PBEsol gives Al substituting for Cd in CdP2 in Pna21 (1 in 8) a substitution energy of 0.35 eV.
SevenNet-0 (machine-learned potential) gives K substituting for Sr (next to 4 Rh and 4 Si) in Sr₂Rh₂GeSi in P4mm (1 of 8 replaced) (remark: doubtful: it relaxed to a cell whose proportions differ from the given one's by over 8%) a substitution energy of 1.11 eV.
PET-OMat-S (machine-learned potential) gives Ga substituting for Si in LiSr₂SiO₄F in P2₁/m (1 of 4 replaced) a substitution energy of 5.50 eV.
optB88-vdW predicts that Ge substituting for Cr (12-fold site) in Cr₂₃C₆ in Fm3̄m (1 of 23 replaced) (remark: doubtful: it includes the strain energy of another functional's geometry) has a substitution energy of -0.45 eV.
WC predicts that Bi substituting for Te (site 1 of 2) in Li₂In₂STe₃ in C2 (1 of 12 replaced) (remark: doubtful: it includes the strain energy of another functional's geometry) has a substitution energy of 1.61 eV.
PBEsol predicts that Al substituting for Pb (next to 2 S and 4 Te) in Pb₆SSeTe₄ in P1 (1 of 18 replaced) (remark: doubtful) has a substitution energy of 0.07 eV.
HSE06 predicts that Pb substituting for Sb in Hf₄SbAs₂P in P6̄m2 (1 of 4 replaced) (remark: doubtful) has a substitution energy of 1.37 eV.
PET-OMAD-S (machine-learned potential) predicts that Hf substituting for W in WGe₂ (tungsten digermanide) in I4/mmm (1 of 9 replaced) has a substitution energy of -0.97 eV.
r2SCAN gives Zr substituting for Y in Mg₃Y₃RhCuZn in P3 (1 of 9 replaced) a substitution energy of 0.47 eV.
MS-B86bl predicts that Ge substituting for Sn in PbSnS2 in R3m (1 in 7) (remark: doubtful: it includes the strain energy of another functional's geometry) has a substitution energy of 0.44 eV.
PBEsol gives Cs substituting for Ba in Ba2P in Cmce (1 in 16) a substitution energy of 1.01 eV.
r2SCAN gives Al substituting for Si in Ir₂Si in Pnma (1 of 8 replaced) a substitution energy of -0.30 eV.